{"compound": "TaNbSn2S4Se4", "space_group": "P-1, #2", "method": "rVV10", "remark": "doubtful: the cell and its end members may not have kept one structure", "ΔE_mix vs. C2/m NbSnS2Se2 and C2/m TaSnS2Se2 [meV/atom]": -0.817}